First-principles data

SO2F2 [P41212] was studied in r2SCAN+rVV10, where its formation energy equals -1.7 eV per atom.

AgMgSb [I-4c2, no. 120] was studied in r2SCAN shifted to the HSE06 gap, where its calculated offset of the absorption onset above the band gap equals 0.45 eV, its energy at which direct absorption first reaches 10 per micrometre equals 1.34 eV, its direct optical absorption coefficient α at λ = 589 nm equals 42 per μm and its ideal solar cell efficiency η (thickness L = 0.5 μm, direct absorption) equals 3.9 %.

Within r2SCAN meta-GGA, MnSrN2 [P21/c, no. 14] is found to have a ratio of bulk to shear moduli (K/G) of 3.33, a speed of longitudinal sound waves of 5.12 km/s, a transverse acoustic velocity of 2.37 km/s, a Debye velocity of 2.67 km/s, a Debye temperature of 326 K and a minimal lattice thermal conductivity (k_min) of 0.93 W/m·K.

SnPd6TeS [I4mm, no. 107] was studied in r2SCAN meta-GGA, where its lightness in the CIE L*a*b* color space equals 82, its a* (CIELAB colour) equals 3, its b* equals 1 and its chroma C* equals 3.

Within r2SCAN+rVV10, InScSr2Se5 [Cmc21, no. 36] is found to have a hole eff. mass (c direction) of 1.1 m_e, a hole effective mass along b of 1.3 m_e and an effective mass of holes in the a direction of 1.4 m_e.

La2SbO5F [P21/c, no. 14] was studied in r2SCAN + spin-orbit coupling, where its r2SCAN band gap with spin-orbit coupling equals 4.57 eV.

Within r2SCAN meta-GGA, Fe4IrGa [P4/mmm] is found to have a density of electronic states at ε_F of 0.46 per eV per atom.

InHgBr [P4/nmm, no. 129] was studied in r2SCAN+rVV10, where its R at λ = 450 nm equals 38 %, its R at λ = 550 nm equals 35 %, its R at λ = 633 nm equals 34 % and its R at λ = 650 nm equals 33 %.

Sn4AgRh [I4/mcm, no. 140] was studied in r2SCAN meta-GGA, where its real part ε_1 of the complex permittivity for 633 nm light equals -4.0 and its imaginary part of the dielectric constant at a wavelength of 633 nm equals 30.

Within r2SCAN meta-GGA, ZnRu2La2 [C2/c, no. 15] is found to have a ρ × λ (worst axis) of 54.7 ×10⁻¹⁶ Ω m².

Within r2SCAN+rVV10, SnK2P2 [Ibam, no. 72] is found to have a mean atoms-in-molecules (AIM) charge on K of 0.79 e, a mean atoms-in-molecules (AIM) charge on Sn of 0.91 e and a mean atoms-in-molecules (AIM) charge on P of -1.25 e.

C8H24As6BiN2RbS12 [R-3, no. 148] was studied in r2SCAN+rVV10, where its mean atoms-in-molecules (AIM) charge on S equals -0.74 e.

AgRb6F8 [P-1, no. 2] was studied in r2SCAN meta-GGA, where its Ag magnetic moment equals 0.56 μB.

Within r2SCAN meta-GGA, AlAu6Y [C2/m, no. 12] is found to have a ρ × λ (worst axis) of 21.5 ×10⁻¹⁶ Ω m².

Within r2SCAN+U, NpRb4F10 [I4/m, no. 87] is found to have an abs(m_spin) on Np (SOC) of 1.15 μB and a total m_s (with SOC) of 0.90 μB per formula unit.

InYCa [P3m1, no. 156] was studied in r2SCAN meta-GGA, where its plasma frequency equals 1.65 eV, its v_F,rms equals 4.02 ×10⁵ m/s, its ρλ equals 77.8 ×10⁻¹⁶ Ω m², its plasma frequency along the direction where it is lowest equals 1.58 eV, its maximum plasma frequency equals 1.69 eV and its product of resistivity and electron mean free path along the most favourable axis equals 74.7 ×10⁻¹⁶ Ω m².

Within r2SCAN meta-GGA, AgCuZr6 [I4/mmm, no. 139] is found to have an ε″ (interband, 3 eV) of 13 and an ε″ (interband, 5 eV) of 8.6.

IrSrBa3O6 [R-3c, no. 167] was studied in r2SCAN meta-GGA, where its compression modulus equals 98 GPa.

Within r2SCAN+rVV10, MgPSe2S [C2/m, no. 12] is found to have a C11 of 99.1 GPa, a C12 of 27.4 GPa, a C13 of 5.5 GPa, a C22 of 95.9 GPa, a C23 of 8.6 GPa and a C33 of 31.4 GPa.

CuTe2 [Pnnm, no. 58] was studied in r2SCAN+rVV10, where its total DOS at the Fermi energy calculated with SOC equals 0.51 per eV per atom.

Within r2SCAN meta-GGA, FeZrSc2 [Cmcm, no. 63] is found to have a modulus of elasticity in shear of 34.3 GPa, an elastic modulus (E) of 89.2 GPa, a transverse contraction ratio of 0.30, a D_calc of 4.79 g/cm3, a bulk modulus B of 74.6 GPa and a universal anisotropy of 0.25.

Rh5TaZr6 [Immm, no. 71] was studied in r2SCAN meta-GGA, where its C_abs/V of a small sphere in water (400–700 nm) equals 15 μm²/μm³ and its C_abs/V of a small sphere in water (700–1350 nm) equals 3.8 μm²/μm³.

Within r2SCAN meta-GGA, RuTa2Hf [Immm, no. 71] is found to have a plasma frequency of 5.37 eV, a v_F,rms of 6.54 ×10⁵ m/s, a ρλ of 11.6 ×10⁻¹⁶ Ω m², a plasma frequency along the direction where it is lowest of 3.89 eV, a maximum plasma frequency of 6.06 eV and a product of resistivity and electron mean free path along the most favourable axis of 9.29 ×10⁻¹⁶ Ω m².

Within r2SCAN meta-GGA, In9Ir2Ba [P6/mmm, no. 191] is found to have a calculated electronic band gap of 0.0 eV.